the first intermediate in the aqueous cleavage of the Si-Ge bond of Si(GeH3)2(OH)-GeH3 (a cluster model of SiGe) by NH2O⁻ (3 further explicit waters, etchant at 1 mol/L, associative path; at this point: adduct) was studied in B3LYP-D4/C-PCM, where its Si-Ge distance (bond to the leaving group) equals 2.602 Å.

TS2 of Si–Ge bond oxidation by HO2⁻(aq), SiF3–Ge(SiH3)3 model cluster of SiGe (3 further explicit waters, etchant at 1 mol/L, multistep oxidation; at this point: Ge-O forms, Si-Ge breaks, O-O breaks and H transfer) was studied in B3LYP-D4/C-PCM, where its Si-Ge distance (bond to the leaving group) equals 2.555 Å and its magnitude of the imaginary frequency equals 428 cm-1.